Calculated properties

Zn<sub>5</sub>Se<sub>4</sub>S in R3m | the study of doping limits (r²SCAN, against HSE06's band edges) | n-type doping limit below the CBM -0.10 eV | Fermi-level limit for hole doping, measured upward from the top of the valence band -0.49 eV
CaAsP<sub>2</sub> in P-1 | the study of doping limits (r²SCAN, against HSE06's band edges) | n-type doping limit below the CBM -0.60 eV | Fermi-level limit for hole doping, measured upward from the top of the valence band -1.08 eV | lower of the n-type and p-type doping limits -1.08 eV
MgZn<sub>2</sub>Te<sub>2</sub>S in Imm2 | the study of doping limits (r²SCAN+rVV10, against HSE06's band edges) | n-type doping limit below the CBM 0.42 eV | Fermi-level limit for hole doping, measured upward from the top of the valence band -0.44 eV
Ac<sub>3</sub>Ag<sub>3</sub>Bi<sub>4</sub> in I-43d | the study of doping limits (r²SCAN, against HSE06's band edges) | n-type doping limit below the CBM 0.33 eV | Fermi-level limit for hole doping, measured upward from the top of the valence band -0.32 eV
cadmoselite (cadmium(II) selenide) | the study of doping limits (r²SCAN, against HSE06's band edges) | n-type doping limit below the CBM -0.97 eV | Fermi-level limit for hole doping, measured upward from the top of the valence band -0.23 eV
wurtzite ZnO in P63mc | the study of doping limits (r²SCAN, against HSE06's band edges) | n-type doping limit below the CBM -1.867 eV | Fermi-level limit for hole doping, measured upward from the top of the valence band 0.03 eV
Dy<sub>3</sub>NSe<sub>3</sub> in Pnma | the study of doping limits (r²SCAN, against HSE06's band edges) | n-type doping limit below the CBM -0.79 eV | Fermi-level limit for hole doping, measured upward from the top of the valence band 0.67 eV | lower of the n-type and p-type doping limits -0.79 eV
CuMg<sub>2</sub>InSe<sub>4</sub> in Cm | the study of doping limits (r²SCAN, against HSE06's band edges) | n-type doping limit below the CBM -0.21 eV | Fermi-level limit for hole doping, measured upward from the top of the valence band 0.35 eV | lower of the n-type and p-type doping limits -0.21 eV
AuP<sub>2</sub> in P2<sub>1</sub>/c | the study of doping limits (r²SCAN, against HSE06's band edges) | n-type doping limit below the CBM 0.43 eV | Fermi-level limit for hole doping, measured upward from the top of the valence band -1.15 eV | lower of the n-type and p-type doping limits -1.15 eV
β-NaFeO2-type LISe | the study of doping limits (r²SCAN+rVV10, against HSE06's band edges) | n-type doping limit below the CBM -0.04 eV | Fermi-level limit for hole doping, measured upward from the top of the valence band 0.56 eV | larger of the n-type and p-type doping limits 0.56 eV
boron subphosphide in R-3m | the study of doping limits (r²SCAN+rVV10, against HSE06's band edges) | n-type doping limit below the CBM 0.06 eV | Fermi-level limit for hole doping, measured upward from the top of the valence band -0.84 eV
chalcopyrite BeSiAs2 in I-42d | the study of doping limits (r²SCAN+rVV10, against HSE06's band edges) | n-type doping limit below the CBM 0.15 eV | Fermi-level limit for hole doping, measured upward from the top of the valence band -0.37 eV
Y2HfO5 in Cmcm | the study of doping limits (r²SCAN, against HSE06's band edges) | n-type doping limit below the CBM 0.60 eV | Fermi-level limit for hole doping, measured upward from the top of the valence band 2.01 eV
Cd<sub>4</sub>TeSe<sub>2</sub>S in I-42m | the study of doping limits (r²SCAN+rVV10, against HSE06's band edges) | n-type doping limit below the CBM -0.75 eV | Fermi-level limit for hole doping, measured upward from the top of the valence band -0.08 eV
AlSiTe3 in P-31m | the study of doping limits (r²SCAN+rVV10, against HSE06's band edges) | n-type doping limit below the CBM 0.02 eV | Fermi-level limit for hole doping, measured upward from the top of the valence band 0.05 eV
Bi<sub>4</sub>Te<sub>3</sub>S<sub>3</sub> in R3m | the study of doping limits (r²SCAN+rVV10, against HSE06's band edges) | n-type doping limit below the CBM -0.30 eV
Y<sub>3</sub>NTe<sub>3</sub> in P2<sub>1</sub>/c | the study of doping limits (r²SCAN, against HSE06's band edges) | n-type doping limit below the CBM -0.41 eV
double perovskite Sr<sub>2</sub>LaBiO<sub>6</sub> | the study of doping limits (r²SCAN, against HSE06's band edges) | n-type doping limit below the CBM 1.12 eV | Fermi-level limit for hole doping, measured upward from the top of the valence band 1.66 eV
germanium(II) oxide in P2<sub>1</sub>2<sub>1</sub>2<sub>1</sub> | the study of doping limits (r²SCAN, against HSE06's band edges) | n-type doping limit below the CBM 0.26 eV
chalcopyrite copper aluminum sulfide | the study of doping limits (r²SCAN, against HSE06's band edges) | n-type doping limit below the CBM 1.48 eV | Fermi-level limit for hole doping, measured upward from the top of the valence band -0.28 eV | larger of the n-type and p-type doping limits 1.48 eV
TlAsO2 in Cc | the study of doping limits (r²SCAN+rVV10, against HSE06's band edges) | n-type doping limit below the CBM 0.58 eV
MgZn<sub>2</sub>S<sub>3</sub> in Cmc2<sub>1</sub> | the study of doping limits (r²SCAN+rVV10, against HSE06's band edges) | n-type doping limit below the CBM 0.37 eV | Fermi-level limit for hole doping, measured upward from the top of the valence band -0.06 eV
Sr2Ti2O5Cl2 in I4/mmm | the study of doping limits (r²SCAN+rVV10, against HSE06's band edges) | n-type doping limit below the CBM 0.12 eV
MgHgSi<sub>2</sub>P<sub>4</sub> in I-4 | the study of doping limits (r²SCAN, against HSE06's band edges) | n-type doping limit below the CBM 0.20 eV | Fermi-level limit for hole doping, measured upward from the top of the valence band 0.53 eV
Nd3N2SeBr in Pnma | the study of doping limits (r²SCAN, against HSE06's band edges) | n-type doping limit below the CBM 0.17 eV | Fermi-level limit for hole doping, measured upward from the top of the valence band 1.08 eV | lower of the n-type and p-type doping limits 0.17 eV
Ga<sub>4</sub>GeC<sub>4</sub> in P6<sub>3</sub>mc | the study of doping limits (r²SCAN, against HSE06's band edges) | n-type doping limit below the CBM 1.25 eV | Fermi-level limit for hole doping, measured upward from the top of the valence band 0.08 eV
tetragonal SrHfO3 in I4/mcm | the study of doping limits (r²SCAN, against HSE06's band edges) | n-type doping limit below the CBM 0.12 eV | Fermi-level limit for hole doping, measured upward from the top of the valence band 0.95 eV
MgCdSi2P4 in I-4 | the study of doping limits (r²SCAN, against HSE06's band edges) | n-type doping limit below the CBM -0.21 eV | Fermi-level limit for hole doping, measured upward from the top of the valence band 0.25 eV | lower of the n-type and p-type doping limits -0.21 eV
AlSiCN in P3m1 | the study of doping limits (r²SCAN+rVV10, against HSE06's band edges) | n-type doping limit below the CBM 0.70 eV | Fermi-level limit for hole doping, measured upward from the top of the valence band 0.71 eV | larger of the n-type and p-type doping limits 0.71 eV
Pb<sub>5</sub>Te<sub>4</sub>Se in R-3m | the study of doping limits (r²SCAN, against HSE06's band edges) | n-type doping limit below the CBM 0.01 eV | Fermi-level limit for hole doping, measured upward from the top of the valence band -0.16 eV
ZnIn<sub>2</sub>SnO<sub>6</sub> in R3 | the study of doping limits (r²SCAN, against HSE06's band edges) | n-type doping limit below the CBM -0.81 eV | Fermi-level limit for hole doping, measured upward from the top of the valence band 2.43 eV
smithsonite (zinc(II) carbonate) in R-3c | the study of doping limits (r²SCAN+rVV10, against HSE06's band edges) | n-type doping limit below the CBM 1.66 eV | Fermi-level limit for hole doping, measured upward from the top of the valence band 0.44 eV